| formula | case | theory | remark | result |
|---|---|---|---|---|
| adsorbed BH$_3$ on Ir(211) with preadsorbed B at 3.7 atoms/nm² | 1.09 nm² cell | rev-vdW-DF2 | a bond is so stretched that an adsorbate may be little more than its pieces; an adsorbed state may be short-lived | net Bader charge of the adsorbate 0.10 e; adsorption-induced work function change -0.17 eV; top harmonic vibrational frequency of the adsorbed species 2539 cm-1 |
| an extra O atom in amorphous ZrB2 | mean over cells, without zero-point energy | RPBE on rescaled r2SCAN geometries | not checked against measurements; a most stable site has a host atom moved to another place, and a lower one may have been missed; a cell of the glass isn't fully settled; the settled glass's own saddles weren't calculated, which makes the barrier unsure; for H in metallic glasses such barriers are mostly above the measured ones; a learned potential made the glass | diffusion barrier 2.56 eV |
| intermediate of the gas-phase ligand exchange Co(Me-amd)2 + Al(CH3)3 → Co(Me-amd)(CH3) + Al(Me-amd)(CH3)2 | quartet, with both the old and the new bonds; Me-amd: N,N'-dimethylacetamidinate | ωB97X-D3(BJ) | - | aluminum–nitrogen distance for the bond that the reaction forms 1.91 Å; Mayer bond order of the Al–N bond formed in the reaction 0.71 |
| amorphous multicomponent oxide with In, Ga and Zn cations in a mole ratio of 2:1:3 | In atom (bonded to 5 O at 2.05 to 2.49 Å), defect-free, quenched sample 3 | r2SCAN with semicore states | such values missed their lab check, which had only other elements; a learned potential made the glass | quadrupole coupling constant C_Q of ¹¹⁵In -193 MHz |
| a-InGaO (In:Ga = 1:1) | O atom (bonded to 1 In and 2 Ga at 1.84 to 2.10 Å), defect-free, quenched sample 7 | LAK on r2SCAN geometries | such values missed their lab check; a learned potential made the glass | oxygen-17 quadrupolar coupling C_Q 4.40 MHz |
| reaction 2 Ni(dmap)2(g) + 13 Al(CH3)2Cl(g) → Ni2Al3(s) + 7/2 Al(dmap)(CH3)2(g) + 1/2 Al(dmap)Cl2(g) + 6 Al(CH3)Cl2(g) + 13/2 C2H2(g) + 13 H2(g) | dmap: 1-dimethylamino-2-propoxide | ωB97M(2) with measured sublimation enthalpies and rev-vdW-DF2's formation energy of the solid | the same calculation in ωB97M-V missed its lab check | enthalpy of reaction at 298 K 9.88 eV |
| monoclinic Ga$_2$O$_3$ | Li–N defect pair (LiGa–NO), charge +2, spin 1/2, on the Ga site with 4 O at a mean 1.84 Å and the O site with 3 Ga at a mean 1.87 Å, about C1 symmetry, nucleus: O with 1 N at 1.33 Å and 2 Ga at 2.17 to 2.22 Å, 1.33 Å from the atom with the most spin | PBEsol on HSE06 geometries | - | isotropic part of the ¹⁷O hyperfine tensor -19.1 MHz; ¹⁷O anisotropic hfi parameter (A∥ − a)/2 -31.3 MHz; eQV_zz/h at the ¹⁷O nucleus -12.0 MHz; spin density integrated over the atom's Voronoi cell 0.184 electrons |
| amorphous Hf0.5Zr0.5O2 on amorphous SiO2 | Hf atom (bonded to 6 O at 2.02 to 2.22 Å and 1 H at 2.20 Å; bonded to the added H; 3.4 Å into the amorphous Hf0.5Zr0.5O2 from the interface) at interstitial H (charge -2; spin moment 1 μB; 4.5 Å into the amorphous Hf0.5Zr0.5O2 from the interface) in a stack | PBEsol ΔSCF on HSE06 geometries | atoms' shifts narrowly missed their lab check; one small model of the interface; includes a wider rearrangement of the stack; the frozen core made Hf's shifts 21% too large in test molecules | hafnium 4f chemical shift excluding final-state screening, referred to the average photoemission line inside the amorphous Hf$_{0.5}$Zr$_{0.5}$O$_2$ film without the defect -0.61 eV |